Crystal  System  Method  Remark  Shortest bond from adsorbate P to surface Ta [Å]
PH3 adsorbed at the bare (100) face of cubic TaN, distorted  molecular adsorbate, areal density 0.65 nm⁻²  RPBE  the thin slab distorts; the surface is metastable, as it has a lower form  2.63